DFT results

[r²SCAN] an O dangling bond (backed by one Si) with added H near the interface of SiO2 on Si(001) (model 4), 3.1 Å into the amorphous SiO2 from interface 2 (remark: one site in one model; shallow levels aren't counted; a lower structure may be missing): stable charge state throughout the Si band gap = 0.00 e